Calculated properties

Crystal & Symmetry & Case & Method & Remark & Result \\
\hline
zinc-blende GaP & F-43m & Be on Ga's site, in its lowest form at each charge & HSE06 & not checked against measurements & elastic dipole P at charge -1, Fermi level at the valence band maximum, with P_ij = P δ_ij (positive for expansion of the host) -6.5 eV \\
GaAs (gallium(III) arsenide) & - & Ta at an interstitial site (Ta_i), in its lowest form at each charge & DD-r2SCAN & - & elastic dipole P at charge +2, Fermi level at the valence band maximum, with P_ij = P δ_ij (positive for expansion of the host) 8.1 eV \\
rock-salt TaC & Fm-3m & Nb on Ta's site & RPBE & not checked against measurements & principal value of the isotropic elastic dipole tensor, P (positive = expansive) 0.3 eV \\
zinc-blende InP & F-43m & interstitial Ar, in the lowest form on its migration path & HSE06 & a rival form or path lies close; the same calculation in r2SCAN missed its lab check & elastic dipole P at charge 0, with P_ij = P δ_ij (positive for expansion of the host) 10.8 eV \\
3C-SiC & F-43m & vanadium (V, which isn't a vacancy) on Si's site, in its lowest form at each charge & HSE06 & not checked against measurements & elastic dipole P at charge -1, Fermi level at the valence band maximum, with P_ij = P δ_ij (positive for expansion of the host) 9.1 eV \\
AlAs (aluminum arsenide) & - & Fe incorporated on the Al sublattice (Fe_Al), in its lowest form at each charge & HSE06 & not checked against measurements & elastic dipole P at charge -1, Fermi level at the valence band maximum, with P_ij = P δ_ij (positive for expansion of the host) 1.2 eV \\